With r2SCAN, we obtain for a Cl-for-S substitution in Mo₄GaTe₄S₄ (I-4m2) (1/8 substitution) an electron spin polarization in an energy window around EF of -11.51 %, a total spin magnetic moment of the cell of 0.997 μB and a largest local magnetic moment (spin contribution) of 0.227 μB.
Calculations on Zr₄RuN₂ (Cmcm) with PBEsol (remark: doubtful: it relaxed to a cell whose proportions differ from the given one's by over 8%) yield an electronic DOS in a window of about ±0.4 eV centered on the Fermi energy of 0.509 states/eV per atom.